DFT results

Within PBEsol on r2SCAN+rVV10 geometries, a free-standing (111) slab of polar orthorhombic (Pca21) HfO2 with 5 cation layers (polar axis c, with 4 HF taken up on each face per 45 Å² cell) (remark: not checked against measurements) is found to have a bulk energy difference ΔE, parent phase minus monoclinic (P21/c) phase of 60.0 meV per cation.